Within DFT-r2SCAN, an Si-site S substitution at the coincidence interface joining tetragonal MoSi2(110) to O-terminated α-quartz-type SiO2(0001) (one solute atom per 1.59 nm², with SiO2 strained 4.4% and 4% to fit a 9:7 surface-cell match at 19° rotation) (remark: not checked against measurements; an idealized interface, with no sites tried inside the SiO2; the partner has distorted) is found to have a segregation energy at the most stable site, relative to a substitutional site in bulk MoSi2 (negative = favorable segregation) of -2.45 eV.
Within DFT-PBEsol, Mn substituting for Mo at the coincidence interface of tetragonal MoSi2(110) with Ti(0001) (0.71 nm² of interface per solute atom, supercell with 4:9 surface cells, rotation angle 0.1°, in-plane strains in Ti of 2.8% and 2.5%) (remark: not checked against measurements; an idealized interface, with no sites tried inside the Ti) is found to have a segregation energy at the most stable site, relative to a substitutional site in bulk MoSi2 (negative = favorable segregation) of -0.81 eV.
Within DFT-r2SCAN, S substituting for Si at the (211) twin boundary in C11b MoSi2 (substituting for Si 2.0 Å from the boundary plane, one solute atom per 0.85 nm²) (remark: not checked against measurements) is found to have a ΔE_seg from a substitutional site in bulk MoSi2 (negative = attractive) of 0.01 eV.
Within DFT-PBEsol, Mo-site Mn at the commensurate tetragonal MoSi2(110)/TiN(111) heterointerface, N-terminated on the TiN side (one solute atom per 0.71 nm², with TiN strained 0.9% and 0.6% to fit a 4:9 surface-cell match at 0.1° rotation) (remark: not checked against measurements; an idealized interface, with no sites tried inside the TiN; the solute relaxes over 1 Å off that site) is found to have a segregation energy at the most stable site, relative to a substitutional site in bulk MoSi2 (negative = favorable segregation) of -0.82 eV.
As-for-Si substitution at the commensurate tetragonal MoSi2(110)/bcc Ta(110) interface (most compressed Si site substituted, 1.06 nm² of interface per solute atom, supercell of 3:7 surface unit cells, rotated 24.7°, strain on Ta 1.4% and -3.1%) was studied in DFT-r2SCAN (remark: not checked against measurements; an idealized interface, with no sites tried inside the Ta), where its ΔE_seg from a substitutional site in bulk MoSi2 (negative = attractive) equals -0.24 eV.